Calculated properties

Compound & System & Method & Remark & Result \\
\hline
a-SiO2 with a surface fluorine concentration of 4.1 at./nm² & etch step (*O)SiF3 + COF2(g) → *OCOF + SiF4(g) (COF2 breaking the last Si-O back bond; once the site has reacted with 2 HF), Si site with initial Si-F bond lengths of 1.56, 1.57 and 1.57 Å and Si-O of 1.60 Å, cleavage of the 1.60 Å bond, 1.45 nm² surface cell & HSE06-D3(BJ)//r²SCAN+rVV10 with a CCSD(T) cluster correction & r2SCAN+rVV10 missed its lab check on barriers; one patch of a glass that a learned potential made; one site of one small amorphous model; the surface is metastable, as it has a lower form & barrier height ΔE‡ above the adsorbed pre-reaction complex 2.68 eV; transition-state energy relative to the separated reactants 2.36 eV; Ea,rev (from adsorbed products) 2.56 eV \\
bare MgO(100) & ligand transfer O* + WOF4 → O-WOF3* + F*, which hands F to a top Mg atom (originally bonded to 5 O), 1.41 nm² cell & RPBE//r²SCAN+rVV10 & not checked against measurements; a higher saddle may lie on the way; the saddle may be that of another motion & barrier height measured from the adsorbed state 1.86 eV; transition-state energy relative to the separated reactants 0.58 eV; activation energy of the reverse reaction 0.06 eV \\
a-SiC:H with 42 at.% H (modeled as Si40C44H60) & reaction Si-Si + H2S → Si-SH + H-Si of one molecule with one Si-Si bond, for the bond with the lowest-energy transition state found & rev-vdW-DF2 on r²SCAN+rVV10 geometries & barely checked against measurements; the glass is a bond-switching model; probably about 0.2 eV too low, to judge by coupled cluster on molecules & activation barrier ΔE‡ referenced to the molecule's most stable precursor state at the bond 1.15 eV \\
glassy La2Si2O7 & reaction Si-O + NH3 → Si-NH2 + H-O of one molecule with one Si-O bond, for the bond with the lowest-energy transition state found & r²SCAN on r²SCAN+rVV10 geometries & barely checked against measurements; a learned potential made the glass; probably about 0.2 eV too low, to judge by coupled cluster on molecules; the search is unsure in glasses with a metal; includes the molecule's move from another atom, where it may react more easily & activation barrier ΔE‡ referenced to the molecule's most stable precursor state at the bond 0.94 eV \\
amorphous HfAl2O5 & reaction Hf-O + NH3 → Hf-NH2 + H-O of one molecule with one Hf-O bond, at one 3.89 Å bond picked for a low transition state, with the attacked Hf bonded to 6 O, and the leaving O to 1 Al and 2 Hf at angles of 64°, 67° and 134° to the bond & PBE0-D3(BJ) on r²SCAN+rVV10 geometries & barely checked against measurements; a learned potential made the glass; other bonds change too; probably about 0.2 eV too low, to judge by coupled cluster on molecules; the search is unsure in glasses with a metal; the attacked bond doesn't fully break; a higher saddle may lie on the way & activation barrier ΔE‡ referenced to the molecule's most stable precursor state at the bond 0.48 eV \\
clean (110) face of GaSb & reaction H2Se(g) → SeH* + H* (dissociative adsorption; SeH goes to the Ga atom and H to the Sb atom) at two bonded surface atoms (bare Ga and bare Sb), lateral cell area of 1.58 nm² & HSE06-D3(BJ)//r²SCAN+rVV10 & r2SCAN+rVV10 missed its lab check on barriers & ΔE‡ (from the adsorbed state) 0.91 eV; transition-state energy relative to the separated reactants -0.06 eV; activation energy of the reverse reaction 1.06 eV \\
Ge(100)-(2×1) slab fully I-capped at the dimers, one I per dimer atom & etch step (*Ge)2(*GeI)GeI + Br(g) → (*Ge)2GeIBr + *GeI• (Br• breaking the Ge-Ge dimer bond), A = 1.28 nm² per surface cell & RPBE//r²SCAN+rVV10 & r2SCAN+rVV10 missed its lab check on barriers; its electronic state is in doubt; semilocal DFT tends to lower or remove radicals' barriers; the etchant has already bound at the start; the saddle may be that of another motion & activation energy barrier, intermediate as reference 0.47 eV \\
(10-10) face of AlN, otherwise bare & reaction Al(CH3)2* + H* → AlCH3* + CH4(g) (elimination from an adsorbed fragment; the group's CH3 leaves with the other site's H) at two bonded surface atoms (Al-H and N-Al(CH3)2), lateral cell size 1.23 nm² & rev-vdW-DF2//r²SCAN+rVV10 & not checked against measurements; a higher saddle may lie on the way; the forward barrier counts from a state in which a bond has already changed; the saddle covers only a later part of the step; the surface rearranged as it relaxed & forward energy barrier from the beginning of the minimum-energy path 2.05 eV \\
OH-terminated amorphous Al2O3 (7.2 OH/nm²) & reaction O-H* + ZnEt2 → O-ZnEt* + C2H6 (first ligand exchange), lateral cell area of 1.11 nm² & r²SCAN+rVV10 & this method missed its lab check on barriers; one patch of a glass that a learned potential made & ΔE‡ (from the adsorbed state) 0.39 eV; transition-state energy relative to the separated reactants -0.72 eV; Ea,rev (from adsorbed products) 1.66 eV; overall barrier height, largest energy difference between any state and a later, higher one, counting desorption 0.39 eV \\
Si(100)-2×1 slab with the dangling bond of every dimer atom saturated by one H & reaction Si-H* + P(NMe2)3 → Si-P(NMe2)2* + HNMe2 (ligand exchange on a hydrogen-ended surface), lateral cell size 1.18 nm² & r²SCAN+rVV10 & not checked against measurements & intrinsic activation energy (adsorbed state to transition state) 1.12 eV; transition-state energy relative to the separated reactants 0.61 eV; largest energy rise from any state to any later state along the reaction coordinate, including product desorption 1.12 eV \\
otherwise clean InAs(111)B-2×2 & reaction C2H5* → H* + C2H4(g) (β-hydride elimination; the group's β H atom goes to a surface As atom that is bonded to its site) at two atoms of one trimer (As-C2H5 and bare As), lateral cell area of 1.92 nm² & r²SCAN+rVV10 & not checked against measurements; a higher saddle may lie on the way; other bonds change too; the forward barrier counts from a state in which a bond has already changed; the saddle covers only part of the step; the surface rearranged as it relaxed & ΔE‡ (from the start of the path) 1.76 eV; Ea,rev (from adsorbed products) 0.57 eV \\
bare GaP(110) & etch step *PH2 + *PH → *P + PH3(g) (PH3 forming from PH2 and a neighbouring PH; once the site has reacted with 3 HF), 1.25 nm² cell & RPBE//r²SCAN+rVV10 & not checked against measurements; the initial surface may have a lower form & activation energy 0.65 eV \\
a-Ta2O5 surface with OH coverage of 4.7 nm⁻² & etch step *Ta + *OH + HBr(g) → *Ta-Br + H2O(g) (HBr turning OH into H2O), Ta site with six starting O neighbours at 1.86, 1.90, 1.93, 1.97, 2.16, 2.17 Å, cell area 1.27 nm² & rev-vdW-DF2//r²SCAN+rVV10 & not checked against measurements; a barrierless path may exist; a higher saddle may lie on the way; one patch of a glass that a learned potential made; the saddle covers only a later part of the step; the surface is metastable, as it has a lower form & E_act (measured from the beginning of the reaction pathway) 0.39 eV; transition-state energy relative to the separated reactants -0.39 eV \\
hydrogen-passivated Si0.5Ge0.5(100)-2×1 surface with a single H bonded to every dimer atom & etch step (*Ge)(*Si)GeF2 + HF(g) → (*Si)GeF3 + *GeH (HF breaking the Ge-Ge back bond; once the site has reacted with 1 HF), Ge with initial-state bonds to F at 1.75 and 1.77 Å, to Si at 2.39 Å and to Ge at 2.43 Å, 2.43 Å bond cleaving, in a 1.22 nm² cell & RPBE//r²SCAN+rVV10 & r2SCAN+rVV10 missed its lab check on barriers; one random arrangement of the alloy & barrier height ΔE‡ above the adsorbed pre-reaction complex 1.92 eV; transition-state energy relative to the separated reactants 1.78 eV; reverse barrier height 1.38 eV \\
unpassivated Pt(111) surface & reaction O2 → O* + O* (dissociative adsorption), lateral cell area of 1.07 nm² & rev-vdW-DF2//r²SCAN+rVV10 & r2SCAN+rVV10 missed its lab check on barriers; its electronic state is in doubt & ΔE‡ (from the adsorbed state) 0.37 eV; transition-state energy relative to the separated reactants -0.35 eV; activation energy of the reverse reaction 0.38 eV; ΔE‡_overall, largest rise from any state to a subsequent one 0.37 eV \\
AlF3/α-AlF3(01-12) with one AlF3 unit added & ligand transfer F* + AlCl(CH3)2 → CH3* + AlFCl(CH3), which hands CH3 to the added Al atom (originally bonded to 5 F; already with 1 CH3 in place of as many F), A = 1.92 nm² per surface cell & ωB97M-V//r²SCAN+rVV10 & r2SCAN+rVV10 missed its lab check on barriers; a higher saddle may lie on the way; a lower path may exist; the barrier may be largely the molecule's release from another site; the saddle covers only part of the step & barrier height measured from the adsorbed state 1.65 eV; transition-state energy relative to the separated reactants -0.55 eV; reverse activation barrier relative to the adsorbed products 1.97 eV; maximum energy climb along the path through desorption, from any state to a later one 2.94 eV \\
GaN(0001) with Cl:Ga(top) = 3:4 & etch step *GaCl + HF(g) → *GaCl-F + H (on 1 N) (HF splitting its H-F bond), initial bond lengths at one Ga site: Ga–N 1.94, 1.95, 1.97 Å, Ga–Cl 2.17 Å, cell area 1.05 nm² & r²SCAN+rVV10 & not checked against measurements; a barrierless path may exist; a higher saddle may lie on the way; the polar slab has an unscreened field; the saddle covers only a later part of the step & barrier height measured from the adsorbed state 1.47 eV; transition-state energy relative to the separated reactants 0.94 eV; max_(i<j) (Ej − Ei) along the reaction path 1.47 eV \\
unpassivated Ta(110) surface & reaction B2H6 → H* + B2H5* (dissociative adsorption), lateral cell area of 1.23 nm² & r²SCAN+rVV10 & this method missed its lab check on barriers; no saddle was found & ΔE‡ (from the start of the path) 0.00 eV \\
β-Si3N4(0001) with 6.0 Cl and 6.0 NH per nm² & etch step Cl2(g) → Cl (near the surface, with no covalent bond to it) + Cl (on the site's own Si), with the surface's Si-Cl parted, which frees Cl, where Cl isn't free, but shares its unpaired electron with Cl, 2.6 Å away (the first reaction of Cl2 near the Si-N back bond (to *N) of (*N)2(*NH)SiCl), 1.50 nm² cell & HSE06-D3(BJ)//r²SCAN+rVV10 & r2SCAN+rVV10 missed its lab check on barriers; a spin crossing wasn't calculated; another bond may react more easily; its electronic state is in doubt & barrier height measured from the adsorbed state 3.43 eV; transition-state energy relative to the separated reactants 3.20 eV; activation energy of the reverse reaction 1.13 eV; max_(i<j) (Ej − Ei) along the reaction path 3.43 eV \\
LiF(100) slab & ligand transfer F* + BBr3 → Br* + BFBr2, which hands Br to a top Li atom (originally bonded to 5 F), A = 1.18 nm² per surface cell & r²SCAN+rVV10 & this method missed its lab check on barriers; a lower path may exist; the saddle may be that of another motion & barrier height measured from the adsorbed state 0.49 eV; transition-state energy relative to the separated reactants -0.34 eV; reverse barrier (from the adsorbed state) 0.52 eV \\
hydroxylated hexagonal La2O3(0001), with 10.0 OH per nm² & reaction O-Zr(C5H5)(NMe2)2* + H2O → O-Zr(C5H5)(NMe2)(OH)* + HNMe2 (co-reactant's ligand exchange; following O-H* + ZrCp(NMe2)3 → O-Zr(C5H5)(NMe2)2* + HNMe2; the grafted Zr is bonded to one O and one OH of the surface), 1.20 nm² cell & rev-vdW-DF2//r²SCAN+rVV10 & r2SCAN+rVV10 missed its lab check on barriers; the barrier may be largely the molecule's release from another site & ΔE‡ (from the adsorbed state) 0.44 eV; transition-state energy relative to the separated reactants -0.34 eV; Ea,rev (from adsorbed products) 0.59 eV \\
adsorbate-free Si(001)-(2×1) strained biaxially by −3.0% in the surface plane & reaction As (second layer) + Si (top layer) → As (top layer) + Si (second layer) (direct exchange between the top two layers; the two bonded atoms swap places directly, with no adatom or vacancy to help), lateral cell area of 2.22 nm² & rev-vdW-DF2//r²SCAN+rVV10 & not checked against measurements; a bare dimer is flat rather than buckled in some state & Ea,fwd, largest local-minimum-to-saddle rise 0.90 eV; reverse barrier (largest rise from a minimum to a saddle) 1.83 eV \\
a-InGaZnO4 at a surface coverage of 6.9 OH/nm² & reaction OH* + NH3 → NH2* + H2O (surface group's replacement), lateral cell size 1.16 nm² & rev-vdW-DF2//r²SCAN+rVV10 & not checked against measurements; a higher saddle may lie on the way; one patch of a glass that a learned potential made; the barrier may be largely the molecule's release from another site & intrinsic activation energy (adsorbed state to transition state) 0.77 eV; transition-state energy relative to the separated reactants -0.16 eV; activation barrier for the reverse reaction, starting from the adsorbed products 0.54 eV; largest energy rise from any state to any later state along the reaction coordinate, including product desorption 1.20 eV \\
glassy Nb2O5 & reaction Nb-O + HF → Nb-F + H-O of one molecule with one Nb-O bond, for one representative 1.9 Å Nb–O bond, attacked Nb coordinated by 6 O, leaving O by 3 Nb, at 106° and 131° to the breaking bond & PBE0-D3(BJ) on r²SCAN+rVV10 geometries & barely checked against measurements; a learned potential made the glass; other bonds change too; probably about 0.2 eV too low, to judge by coupled cluster on molecules; the search is unsure in glasses with a metal; includes the molecule's move from another atom, where it may react more easily; the attacked bond doesn't fully break & activation barrier ΔE‡ referenced to the molecule's most stable precursor state at the bond 0.66 eV \\